DFT results

## clean α-Al₂O₃(0001) surface, ordered monolayer of the carboxylic acid C12H22O2 (R-COOH → RCOO* + H*, R = undec-10-enyl, H* on a surface anion), packing density 3.41 molecules/nm², 2 per supercell
BEEF-vdW on rev-vdW-DF2 geometries results
remark: this kind of calculation missed its lab check; such changes were mostly too negative
surface-dipole contribution to the work function change on coating (vacuum-level step, no band bending): -0.56 eV

## bare NiAl(110), ordered monolayer of the phosphonic acid C11H25O4P (R-PO(OH)2 → RPO3H* + ½ H2, R = 11-hydroxyundecyl), 4.33 molecules per nm², 1 per cell
BEEF-vdW on rev-vdW-DF2 geometries results
remark: this kind of calculation missed its lab check; such changes were mostly too negative
WF shift vs. uncoated substrate: -1.76 eV

## adsorbate-free Cu(111) surface, ordered monolayer of the phosphonic acid C6H2F5O3P (R-PO(OH)2 → RPO3H* + ½ H2, R = pentafluorophenyl), packing density 3.64 molecules/nm², 2 per supercell
r2SCAN+rVV10 on rev-vdW-DF2 geometries results
remark: this kind of calculation missed its lab check; such changes were mostly too negative
WF shift vs. uncoated substrate: 0.15 eV

## bare AlN(10-10), ordered monolayer of C6H6O (R-OH → RO* + H*, R = phenyl, H* on a surface anion), 4.32 molecules per nm², 2 per cell
BEEF-vdW on rev-vdW-DF2 geometries results
remark: this kind of calculation missed its lab check; such changes were mostly too negative
surface-dipole contribution to the work function change on coating (vacuum-level step, no band bending): -0.28 eV